formula  symmetry  theory  remark  mixing energy relative to CaAl2B2O7 and CaGa2B2O7 in the R-3c structure [meV/atom]
Ca2AlGa3B4O14  R3  HSE06  doubtful: it includes the strain energy of another functional's geometry  -0.308